With GAM, we obtain for CoPt$_8$(110) surface (space group I4/mmm, no. 139) (11.7 Å film) (remark: doubtful) a work function of 5.32 eV.

Calculations on the (11-20) surface of W4Mo3 (space group R3m) (6.7 Å film) with hybrid DFT (HSE06) yield a work function of 4.81 eV.

With hybrid DFT (HSE06), we obtain for Nb$_5$Ge(010) surface (space group Cmmm, no. 65) (6.8 Å film) a work function of 5.11 eV.

With hybrid DFT (HSE06), we obtain for TiNb$_2$Mo$_3$(110) surface (space group P4/mmm, no. 123) (4.5 Å film) a work function of 4.50 eV.

Calculations on CaY$_8$(110) surface (space group I4/mmm, no. 139) (7.5 Å film) with r2SCAN+SOC yield a work function of 2.78 eV.

Calculations on YGa$_4$(100) surface (space group Imma, no. 74) (6.6 Å film) with hybrid DFT (HSE06) yield a work function of 3.84 eV.

Calculations on a sheet of AgBrCl with hybrid DFT (HSE06) (remark: doubtful) yield a work function of 6.67 eV.

Calculations on TaMo$_2$B$_2$(100) surface (space group P4/mbm, no. 127) (9.1 Å film) with DFT (r2SCAN) yield a work function of 4.51 eV.

With DFT (r2SCAN), we obtain for Co$_2$Pt$_4$CuAl(010) surface (space group Cm, no. 8) (5.4 Å film) a work function of 4.77 eV.

With DFT (PBEsol), we obtain for W$_5$Mo$_4$(100) surface (space group I4/mmm, no. 139) (14.1 Å film) a work function of 4.16 eV.

With HISS, we obtain for the (101) surface of Ti5Rh4Pd (space group P4/mmm) (11.5 Å film) a work function of 3.58 eV.

With DFT (r2SCAN), we obtain for Sr$_4$Bi$_2$O(100) surface (space group I4mm, no. 107) (7.5 Å film) a work function of 3.11 eV.

With hybrid DFT (HSE06), we obtain for ScNb$_2$Si$_2$(100) surface (space group P4/mbm, no. 127) (13.7 Å film) a work function of 3.80 eV.

Calculations on the (110) surface of Co2ZnSi (space group Fm-3m) (7.9 Å film) with r2SCAN+rVV10 yield a work function of 5.08 eV.

With hybrid DFT (HSE06), we obtain for Zr$_4$RhGa(100) surface (space group I422, no. 97) (9.9 Å film) a work function of 3.32 eV.

Calculations on Mg$_3$Si$_2$(100) surface (space group P4$_3$2$_1$2, no. 96) (10.4 Å film) with HSE12s yield a work function of 3.56 eV.

Calculations on MgScNi(110) surface (space group P4/mmm, no. 123) (9.0 Å film) with TASK yield a work function of 3.31 eV.

With DFT (PBEsol), we obtain for S substituting for Se (S$_\text{Se}$) (next to 2 Sn and 1 V) in a sheet of VSnSe$_4$ (6.25% S) a work function of 5.47 eV.

Calculations on the (10-10) surface of LiYCu2P2 (space group P-3m1) (6.8 Å film) with r2SCAN+rVV10 yield a work function of 4.53 eV.

With r2SCAN+SOC, we obtain for L12 Pt$_3$Sn(111) surface (space group Pm$\bar{3}$m, no. 221) (9.3 Å film) a work function of 5.14 eV.

With HSE03, we obtain for the (001) surface of Hf6CuZn5 (space group Immm) (6.9 Å film) a work function of 4.42 eV.

With HSE03, we obtain for HfRhPdSn(110) surface (space group F$\bar{4}$3m, no. 216) (6.9 Å film) a work function of 4.12 eV.

With DFT (PBEsol), we obtain for Y$_6$In$_5$Ga(100) surface (space group Cmmm, no. 65) (7.8 Å film) a work function of 3.78 eV.

Calculations on a film, in (001) orientation, of ScNiAl$_2$ (about 13 Å thick, with Zn for the outermost Al) with HISS yield a work function of 4.11 eV.